First-principles data

Compound, Space group, System, Theory, Remark, Result
L12 Ni₃Fe, "Pm3̄m, no. 221", "(111)-oriented surface, 4.1-Å-thick slab", BLYP, -, N(E) within ~0.2 eV of EF 1.183 states/eV per atom; spin polarisation near the Fermi level -67.99 %; highest spin moment of any atom 2.865 μ_B
Nb₃Sn, "Pm3̄m, no. 221", "(111)-oriented surface, 9.6-Å-thick slab", PBE+rVV10L, "doubtful: the k-mesh, or the interpolation on it, may be too coarse", N(E) within ~0.2 eV of EF 1.075 states/eV per atom
In, "P6₃/mmc, no. 194", -, r2SCAN meta-GGA, -, N(E) within ~0.2 eV of EF 0.424 states/eV per atom; average electron speed at the Fermi level 11.38 10⁵ m/s
CoNiSi4, P4/mmm, "(101) surface, 6.2 Å film", DFT (PBE), doubtful, N(E) within ~0.2 eV of EF 0.235 states/eV per atom
CrB-type NiB, -, "(001)-oriented surface, 7.4-Å-thick slab", DFT (PBE), -, N(E) within ~0.2 eV of EF 0.336 states/eV per atom
PdBr₂, "R3̄m, no. 166", -, LDA (VWN), -, N(E) within ~0.2 eV of EF 1.600 states/eV per atom; average electron speed at the Fermi level 2.385 10⁵ m/s
TiNbRuAl₂, "I4mm, no. 107", "(110)-oriented surface, 8.7-Å-thick slab", DFT-LDA, -, N(E) within ~0.2 eV of EF 0.685 states/eV per atom
HfN, "P6₃/mmc, no. 194", "(101̄0)-oriented surface, 8.1-Å-thick slab", DFT (PBE), -, N(E) within ~0.2 eV of EF 0.325 states/eV per atom
Ti2GeSi3, P2/c, "(010) surface, 8.3 Å film", r2SCAN meta-GGA, -, N(E) within ~0.2 eV of EF 0.517 states/eV per atom
CuSnO₂, "I4mm, no. 107", -, DFT (PBEsol), -, N(E) within ~0.2 eV of EF 0.546 states/eV per atom; average electron speed at the Fermi level 3.145 10⁵ m/s; highest spin moment of any atom 0.000 μ_B
rock-salt ZrN, "Fm3̄m, no. 225", "(001)-oriented surface, 6.8-Å-thick slab", r2SCAN meta-GGA, -, N(E) within ~0.2 eV of EF 0.313 states/eV per atom
L12 Cu₃Pt, -, -, DFT (PBE), -, N(E) within ~0.2 eV of EF 0.425 states/eV per atom; average electron speed at the Fermi level 6.120 10⁵ m/s
Li₂AuP, "P6₃/mmc, no. 194", "(0001)-oriented surface, 3.9-Å-thick slab", DFT (PBE), -, N(E) within ~0.2 eV of EF 0.066 states/eV per atom
PdInSn₂, "P3̄m1, no. 164", "(112̄0)-oriented surface, 6.7-Å-thick slab", DFT (PBEsol), -, N(E) within ~0.2 eV of EF 0.536 states/eV per atom
Cd₂NF, "R3̄m, no. 166", "(112̄0)-oriented surface, 5.2-Å-thick slab", DFT-LDA, -, N(E) within ~0.2 eV of EF 0.492 states/eV per atom
Pt₂GeSi, -, "(100)-cut slab, approximately 7 Å thick, indexed in the ordered unit cell, with Sn on the outermost Ge sites", DFT (PBEsol), -, N(E) within ~0.2 eV of EF 0.366 states/eV per atom